Calculated properties

We ran r²SCAN+rVV10 on wurtzite-type ZnO(0001) after fluorination to 5.6 bridge-bonded F nm⁻² and subsequent adsorption of 1.8 HF nm⁻² (1.08 nm² cell) (remark: a rebuilt layer, which a real surface needn't reach; from a provisional projection; the polar slab has an unscreened field) and found that its average F-Zn ICOHP for added F bonded to 3 Zn (at least one of them more than 0.6 Å above the F) is -1.03 eV and its average order of the F–Zn bonds as given by ICOBI for introduced fluorine (coordinated by 3 Zn, at least one exceeding its height by more than 0.6 Å) is 0.10.